Simulation summary

We ran TASK on a Ga vacancy with added H near the interface of amorphous SiO2 on amorphous InGaZnO4 (model 2) (2.4 Å into the amorphous InGaZnO4 from interface 1) (remark: one site in one model; the glass itself may hold the carrier; the defect moves or rebonds away from this site; includes a wider rearrangement of the stack; the same calculation in HSE06 missed its lab check) and found that its transition level above valence band of amorphous InGaZnO4 (+2/0) is 0.84 eV and its transition level above valence band of amorphous InGaZnO4 (0/-2) is 0.89 eV. When In_Al defect near the interface between amorphous Al2O3 and the amorphous InGaZnO4 beneath it (0.2 Å into the amorphous InGaZnO4 from interface 1, at a site bonded to 5 O) is calculated with TASK (remark: one site in one model; a metastable level in HSE06; the same calculation in HSE06 missed its lab check), the transition level above valence band of amorphous InGaZnO4 (+2/+1) is 0.15 eV.